Computed values

Q: What does r2SCAN+rVV10 give for the (152) surface plane of InGaGeAs$_2$ (space group Imm2, No. 44)?
A: The surface formation energy is 0.81 J m-2.

Q: What does HSE06 hybrid DFT give for Mn2GeO4 (space group Fd-3m)?
A: The ω$_{max}$(Γ) in HSE06 without LO-TO splitting is 751 cm⁻¹, the HSE06 I$_{IR}$ of the most intense line is 2276 km/mol per formula unit, the summed intensity of all IR-active modes per unit volume with the HSE06 hybrid functional is 61.16 km/mol per Å³ and the relative contribution of the most intense peak to the total infrared intensity at the HSE06 level is 48 %.

Q: What does r2SCAN+U give for LiCr(TeO3)2 (space group I-42d)?
A: The bulk modulus B is 46 GPa.

Task: estimate the r2SCAN meta-GGA result for the (001) surface plane of Zn$_2$SnP$_2$Te (space group I$\bar{4}$m2, No. 119) (remark: may be polar).
Answer: surface formation energy 1.44 J m-2

Task: estimate the r2SCAN meta-GGA result for Hf$_3$GeN (space group Cmcm, No. 63).
Answer: net spin moment 0.00 μB/atom

Q: What does perturbation theory (r2SCAN) give for MgZnAsI (space group P$\bar{3}$m1, No. 164) (temperature: 900, bands: hse06, carriers: holes, doping: 19)?
A: The high-frequency dielectric constant used as input to AMSET is 7.1.

Task: estimate the r2SCAN+U result for Lu$_2$MoO$_6$ (space group C2/c, No. 15).
Answer: volume 12.2 Å³ per atom

Q: What does r2SCAN+U+rVV10 give for K2WOF6 (space group Cm)?
A: The calculated density is 3.61 g cm⁻³ and the decomposition energy ΔE$_d$ (compound minus competing phases) is 6 meV atom⁻¹.